Calculated properties

With RPBE, we obtain for interfacial B at coincident Ir(111)/w-AlN(000-1) (N-terminated) (one solute atom per 0.77 nm², with AlN strained 1% and 1% to fit a 4:3 surface-cell match at 30° rotation) (remark: not checked against measurements; an idealized interface, with no sites tried inside the AlN) an E_seg,min (from a bulk Ir interstitial site, negative if bound) of -1.14 eV.

With PBEsol, we obtain for interfacial N in the Ir(111)/Si3N4(0001) coincidence interface (beta polymorph of Si3N4) (one solute atom per 1.60 nm², with Si3N4 strained 3.2% and 3.2% to fit a 25:3 surface-cell match at 30° rotation) (remark: not checked against measurements; an idealized interface, with no sites tried inside the Si3N4; may include a gain of the host's own) an E_seg,min (from a bulk Ir interstitial site, negative if bound) of -2.89 eV.